Q: What does r2SCAN give for a 2D slab of PbSnO₂ (lead tin oxide) in P4mm, No. 99 (thickness of 4 layers) (remark: doubtful)?
A: The WF is 5.6 eV.

Task: estimate the PBEsol result for the (100) surface of ZrTa2Ga9 in C2/m (6.9 Å film).
Answer: WF 4.4 eV

Task: estimate the vdW-DF-cx result for the (001) surface of marcasite FeTe2 in Pnnm (5.8 Å film) (remark: doubtful).
Answer: WF 4.6 eV

Task: estimate the PBEsol result for the (001) face of Ni-Al compound Ni₃Al₄ in C2/m, No. 12 (9.1 Å thick).
Answer: WF 4.5 eV

Task: estimate the PBE result for the (001) face of B20 MnSi in P2₁3, No. 198 (6.8 Å thick).
Answer: WF 4.3 eV

Q: What does r2SCAN+SOC give for the (010) face of PtPdSi₂ (platinum palladium silicide) in Pmc2₁, No. 26 (12.0 Å thick)?
A: The WF is 4.8 eV.

Q: What does PBE+D3(BJ) give for a 2D slab of ZnIn₂S₄ (zinc indium sulfide) in P6₃mc, No. 186 (thickness of 2 layers) (remark: doubtful)?
A: The WF is 6.9 eV.

Q: What does optB88-vdW give for the (110) face of Mn-Fe-Pd-Ni compound MnFePdNi in P4mm, No. 99 (5.7 Å thick)?
A: The WF is 4.5 eV.

Task: estimate the PBE result for a 2D slab of CuSnO₂ (copper tin oxide) in P4mm, No. 99 (thickness of 4 layers) (remark: doubtful).
Answer: WF 5.1 eV

Q: What does r2SCAN give for the (101) face of Zr-Ni compound Zr₂Ni in I4/mcm, No. 140 (8.0 Å thick)?
A: The WF is 3.5 eV.

Q: What does RPBE give for the (010) face of TiWSi₄ (titanium tungsten silicide) in Amm2, No. 38 (5.0 Å thick)?
A: The WF is 4.6 eV.

Q: What does PBEsol give for the (001) surface of rock-salt ZrN in Fm-3m (18.2 Å film)?
A: The WF is 2.3 eV.
When ZrN (Fm-3m) is measured, the work function is 3.9 eV.

Q: What does PBEsol give for the (010) face of ScVB₂ (scandium vanadium boride) in P2₁/m, No. 11 (9.2 Å thick)?
A: The WF is 3.6 eV.

Q: What does r2SCAN give for the (0001) surface of VAlO3 in R-3 (13.6 Å film)?
A: The WF is 3.5 eV.

Task: estimate the WC result for a slab model of the (100) surface of NbMnGe₄ (niobium manganese germanide) (~8 Å slab cut parallel to {001} of the tetragonal parent structure, with Pb occupying the outermost Ge sites).
Answer: WF 4.3 eV

Task: estimate the r2SCAN result for a (11-20) film of Y2C (about 7 Å thick, with La for the outermost Y).
Answer: WF 2.4 eV